Computed values

| Formula | Symmetry | Case | Functional | Result |
|---|---|---|---|---|
| Zr2Al2Si2C5 | R-3m | neutral Si-on-Zr antisite, 33-atom cell | optB88-vdW | N(E) within ~0.4 eV of EF 0.155 states/eV per atom |
| platinum palladium nickel germanide (Pt₄PdNi₃Ge₈) | Cm | cobalt replacing nickel (site 3 of 3), substitution level 1/6 | r2SCAN+rVV10 | N(E) within ~0.4 eV of EF 0.280 states/eV per atom |
| La3AuAl3Si2 | P31m | neutral Al vacancy, 27-atom cell | DFT-r2SCAN | N(E) within ~0.4 eV of EF 0.427 states/eV per atom |
| delta-MoN | P63mc | Ge substituting for Mo (site 1 of 2), 1 in 16 | r2SCAN-L | N(E) within ~0.4 eV of EF 0.468 states/eV per atom |
| MoNbSe₃Te | P3̄m1 | arsenic replacing selenium (site 3 of 3), substitution level 1/18 | DFT-HSE06 | N(E) within ~0.4 eV of EF 0.441 states/eV per atom |
| Bi2Te3-type diindium tritelluride | - | scandium replacing indium, substitution level 1/14 | DFT-PBEsol | N(E) within ~0.4 eV of EF 0.384 states/eV per atom |
| Nb₂CuSn intermetallic | P4/mmm | neutral niobium vacancy, simulation box of 32 atoms | DFT-HSE06 | N(E) within ~0.4 eV of EF 0.380 states/eV per atom |
| hafnium zirconium titanium nitride (Hf₄ZrTiN₆) | P3 | neutral zirconium on the hafnium site (site 2 of 2), simulation box of 36 atoms | HISS | N(E) within ~0.4 eV of EF 0.207 states/eV per atom |
| Ca₂AgIn₈ intermetallic | P4/mmm | neutral silver vacancy, simulation box of 44 atoms | vdW-DF3-opt1 | N(E) within ~0.4 eV of EF 0.470 states/eV per atom |
| C₂HfN₂TaZr₂ | C2/m | - | optPBE-vdW | N(E) within ~0.4 eV of EF 0.298 states/eV per atom |
| Pt₃Au₂ intermetallic | P3̄m1 | cadmium replacing gold, substitution level 1/14 | rMS-RPBEl | N(E) within ~0.4 eV of EF 0.915 states/eV per atom |
| silver tin selenide (Ag₄SnSe₅) | I4/m | - | DFT-r2SCAN | N(E) within ~0.4 eV of EF 0.419 states/eV per atom |
| Ba2CoAgN | P4/mmm | - | DFT-HSE06 | N(E) within ~0.4 eV of EF 0.406 states/eV per atom |
| barium iridium bismuth nitride (Ba₂IrBiN) | P4/mmm | ruthenium replacing iridium, substitution level 1/6 | optPBE-vdW | N(E) within ~0.4 eV of EF 0.473 states/eV per atom |
| Ag₃Au₅Al₆ intermetallic | Amm2 | - | DFT-PBEsol | N(E) within ~0.4 eV of EF 0.209 states/eV per atom; enthalpy of mixing ΔH_mix from the I4/mmm end members Au₄Al₃ and Ag₄Al₃ -18.31 meV per atom |
| Hf2ZrNb2S10 | P3m1 | Ta substituting for Nb (site 1 of 2), 1 in 6 | vdW-DF2 | N(E) within ~0.4 eV of EF 0.331 states/eV per atom |
| titanium cobalt nickel silicide (Ti₂Co₂NiSi₄) | P3̄m1 | - | DFT-HSE06 | N(E) within ~0.4 eV of EF 0.326 states/eV per atom |
| Sr₃Pt₄Zn₄ intermetallic | I4̄3m | - | MS0 | N(E) within ~0.4 eV of EF 0.362 states/eV per atom |
| Mn3Fe6Pt2Pd | Pmm2 | Au substituting for Pt (next to 6 Fe, 6 Mn, 1 Pd and 1 Pt), 1 in 4 | DFT-PBEsol | N(E) within ~0.4 eV of EF 1.004 states/eV per atom; spin polarization ratio near the Fermi energy -6.30 %; net spin magnetic moment per cell 52.61 μB; maximum local spin moment 3.421 μB |
| B1 niobium monocarbide | - | selenium replacing carbon, substitution level 1/16 | DFT-PBEsol | N(E) within ~0.4 eV of EF 0.331 states/eV per atom |
| BiC₃Ti₄ | P6₃/mmc | - | DFT (LDA) | N(E) within ~0.4 eV of EF 0.493 states/eV per atom |
| Ca2PdCuAl4 | Amm2 | neutral Ca vacancy (next to 10 Al and 3 Pd), 32-atom cell | HISS | N(E) within ~0.4 eV of EF 0.324 states/eV per atom |
| BaCuSn intermetallic | P4/nmm | lanthanum replacing barium, substitution level 1/8 | MVS | N(E) within ~0.4 eV of EF 0.512 states/eV per atom |
| Zr₂Cu₂Zn intermetallic | P4/mbm | neutral zinc vacancy, simulation box of 30 atoms | DFT (LDA) | N(E) within ~0.4 eV of EF 0.989 states/eV per atom |